Computed values

When Al$_{2}$SiSe (I$\bar{4}$2d, No. 122) is calculated with DFT-r2SCAN, the density is 2.86 g/cm³, the energy above competing phases is 71 meV/atom and the cohesive energy is 3.97 eV/atom.

When tetragonal Y$_{2}$Ge$_{2}$O$_{7}$ is calculated with DFT-r2SCAN, the density is 5.01 g/cm³, the energy above competing phases is 8 meV/atom and the cohesive energy is 6.11 eV/atom.

When Sm$_{3}$CuSi$_{2}$ (Pnma, No. 62) is calculated with DFT-r2SCAN, the density is 6.71 g/cm³, the energy above competing phases is -15 meV/atom and the states at Fermi level is 0.48 per eV per atom.

We ran DFT-r2SCAN on NdIrGe (Pnma, No. 62) and found that its density is 11.37 g/cm³, its energy above competing phases is 9 meV/atom and its states at Fermi level is 0.47 per eV per atom.